With GGA-PBEsol, we obtain for the (100) surface of Hf3Ge2 (P4/mbm) (7.1 Å film) a mean distance to the nearest neighbour of 2.681 Å, a distance between the film's outermost nuclei of 5.649 Å and a shortest distance between two atoms of 2.598 Å. With GGA-PBEsol, we obtain for a (110) surface slab of CuZnO2 (thickness ≈ 8 Å, indexed as {110} in the underlying tetragonal cell, Ge substituted for the outermost Cu) a mean distance to the nearest neighbour of 1.894 Å, a height between the outermost atoms of 5.920 Å and a distance from a replaced site to the nearest atom of the rest of the film of 1.877 Å.